| Compound | Symmetry | Case | Functional | Residual resistivity in the dilute limit (averaged over directions) [μΩ cm per at.%] | Residual resistivity in the dilute limit (along a) [μΩ cm per at.%] | Residual resistivity in the dilute limit (along c) [μΩ cm per at.%] |
|---|---|---|---|---|---|---|
| Ru | P63/mmc | Ti on Ru's site | r2SCAN + defect scattering theory | 3.79 | 4.00 | 3.38 |